DFT results

Task: estimate the r2SCAN+D3(BJ) result for C10H4Cl4N2O2 in #15 (1.5 GPa).
Answer: longest C–neighbour distance in the first coordination sphere 1.465 Å and dilatation ΔV/V -8.889 %

Q: What does HSE06 give for ZrSnO4 in #25?
A: The ΔE_f is -2.65 eV atom⁻¹.

Q: What does HSE06 give for BaPbSe3 in #140?
A: The N(E) within ~0.2 eV of E_F is 0.044 states/eV per atom.

Q: What does HSE06 give for TiO2(B) in C2/m (-0.5% uniaxial strain along [100])?
A: The theoretical band gap is 4.34 eV.
Measurements on TiO2 (TiO2 (B), C2/m) find a band gap of 3.0 eV (n-type).

Task: estimate the LAK result for Ba2Au4InSi3 in P-4m2.
Answer: ΔE_f -0.38 eV atom⁻¹

Task: estimate the RS-DDH result for Nb2SbO7F in #65.
Answer: theoretical band gap 3.30 eV

Q: What does MS1 give for ordered Ta0.5Nb0.5Rh3 in #123 (-4.5% (001) biaxial strain)?
A: The atomic volume is 13.6 Å³/atom.

Q: What does PBEsol give for CdSnBi2 in #225 (1.5 GPa)?
A: The atomic volume is 26.8 Å³/atom.

Task: estimate the PBE result for Er5Ni2Sb in #140.
Answer: ΔE_f -0.55 eV atom⁻¹

Q: What does MACE-MPA-0 (machine-learned potential) give for Cd6SSeTe4 in P3m1?
A: The VRH shear modulus G is 12.11 GPa, the Young's modulus E in the Hill approximation is 32.62 GPa, the elastic stiffness coefficient c11 is 52.49 GPa, the elastic stiffness coefficient c12 is 29.83 GPa, the elastic stiffness coefficient c13 is 23.06 GPa and the elastic stiffness coefficient c33 is 63.13 GPa.

Task: estimate the r²SCAN result for PdPt2Sb2 in R-3m (-1% uniaxial strain along [11-20]).
Answer: c-axis lattice parameter 21.33 Å, mass per unit volume 12.35 g/cm3, average nearest-neighbor distance ⟨d_NN⟩ 2.652 Å, shortest Sb–neighbor distance in the first coordination shell 2.618 Å, longest Sb–neighbour distance in the first coordination sphere 2.816 Å and mean ε_trans 0.423 %

Q: What does PET-OMat-S (machine-learned potential) give for manganese hexafluorotitanate in #225 (-0.5% (111) biaxial strain)?
A: The atomic volume is 16.2 Å³/atom.

Q: What does HSE06+D3 give for C22H14N2 in #14 (1 GPa)?
A: The longest C–neighbour distance in the first coordination sphere is 1.444 Å and the dilatation ΔV/V is -5.741 %.

Task: estimate the r²SCAN result for ZrPtIn in #189.
Answer: theoretical band gap 0.00 eV

Q: What does PBEsol give for Bi2GeO5 in Cmc21 (+1% biaxial strain in the (100) plane)?
A: The directionally averaged hole effective mass (harmonic mean) is 1.469 mₑ, the ΔE vs. the undeformed cell is 0.752 meV/atom and the average in-plane normal stress (+ tensile, − compressive) is 1.088 GPa.

Task: estimate the PET-OMat-S (machine-learned potential) result for TaSi7C8 in #156.
Answer: VRH shear modulus G 122.9 GPa, Young's modulus E in the Hill approximation 306.9 GPa, elastic stiffness coefficient c11 431.1 GPa, elastic stiffness coefficient c12 101.8 GPa, elastic stiffness coefficient c13 70.93 GPa and elastic stiffness coefficient c33 485.4 GPa

Q: What does rVV10 give for C20H10N2 in P-1 (at 4.5 GPa) (remark: doubtful: the cell isn't fully relaxed)?
A: The directionally averaged hole effective mass (harmonic mean) is 2.340 mₑ.

Q: What does r2SCAN+rVV10 give for silicon monotelluride in #74 (in the SiSe lattice)?
A: The N(E) within ~0.2 eV of E_F is 0.188 states/eV per atom and the average v_F is 4.343 10⁵ m/s.

Task: estimate the PET-OMAD-S (machine-learned potential) result for PbSi5CGe5 in #156 (remark: doubtful: it relaxed to a cell whose proportions differ from the given one's by over 8%).
Answer: atomic volume 20.6 Å³/atom

Q: What does HSE06 give for La3CuZrS7 in #173 (-2.4% (10-10) biaxial strain)?
A: The c-axis lattice parameter is 6.510 Å, the mass per unit volume is 4.712 g/cm3, the average nearest-neighbor distance ⟨d_NN⟩ is 2.457 Å, the shortest Zr–neighbor distance in the first coordination shell is 2.387 Å, the longest Zr–neighbour distance in the first coordination sphere is 2.431 Å and the out-of-plane strain normal to (10-10) is 2.389 %.

Task: estimate the HSE06 result for BaRh2Sn in #194 (-2% (10-10) biaxial strain).
Answer: N(E) within ~0.2 eV of E_F 0.307 states/eV per atom, ΔE vs. the undeformed cell 6.979 meV/atom and average in-plane normal stress (+ tensile, − compressive) -2.380 GPa

Task: estimate the r²SCAN result for PdAgSn in #99 (4 GPa).
Answer: atomic volume 17.7 Å³/atom

Q: What does PET-OMAD-S (machine-learned potential) give for In4Bi in P-3m1?
A: The bulk modulus B_0 is 43 GPa.

Task: estimate the r²SCAN result for magnesium sulfide in #156.
Answer: mass per unit volume 2.062 g/cm3, average nearest-neighbor distance ⟨d_NN⟩ 2.451 Å, unit-cell parameter a 4.010 Å, c-axis lattice parameter 45.63 Å and average Mg-site bond length (4 nearest neighbors) 2.452 Å
As measured, MgS (cubic, Fm-3m) has a density of 2.68 g/cm³ (298 K).